Simulation summary

formula & symmetry & functional & H adsorption energy (RPBE) [eV] \\
\hline
Hf₂GaGe & P2₁/m, No. 11 & RPBE & -0.473 \\